{"compound": "Mn₄NiPt₃", "space_group": "No. 139", "method": "r2SCAN meta-GGA", "net magnetic moment μ [μB/atom]": 0.00}
{"compound": "NaAgAl₂S₄", "space_group": "No. 7", "method": "r2SCANh", "net magnetic moment μ [μB/atom]": 0.00}
{"compound": "OsSe6", "space_group": "P1", "method": "r2SCAN+rVV10", "net magnetic moment μ [μB/atom]": 0.00}
{"compound": "Bi₂PtO₆", "space_group": "No. 15", "method": "r2SCAN+rVV10", "net magnetic moment μ [μB/atom]": 0.00}
{"compound": "Cu₃Nb₂Tc₂O₁₂", "space_group": "No. 201", "method": "r2SCAN+U", "net magnetic moment μ [μB/atom]": 0.16}
{"compound": "BaMn₂Cr₂F₁₂", "space_group": "No. 115", "method": "r2SCAN meta-GGA", "net magnetic moment μ [μB/atom]": 0.94}
{"compound": "CrNb₁₄N₁₅", "space_group": "No. 189", "method": "r2SCAN meta-GGA", "net magnetic moment μ [μB/atom]": 0.00}
{"compound": "Sr₃Mo₂O₇", "space_group": "No. 15", "method": "r2SCAN+U", "net magnetic moment μ [μB/atom]": 0.00}
{"compound": "YCu₅S₄", "space_group": "No. 12", "method": "r2SCAN+rVV10", "net magnetic moment μ [μB/atom]": 0.00}
{"compound": "HfFe₂Si₂", "space_group": "No. 57", "method": "r2SCAN meta-GGA", "net magnetic moment μ [μB/atom]": 0.00}
{"compound": "LaZr₃N₅", "space_group": "No. 146", "method": "r2SCAN meta-GGA", "net magnetic moment μ [μB/atom]": 0.00}
{"compound": "Sr₃MnO₅", "space_group": "No. 139", "method": "r2SCAN+U", "net magnetic moment μ [μB/atom]": 0.00}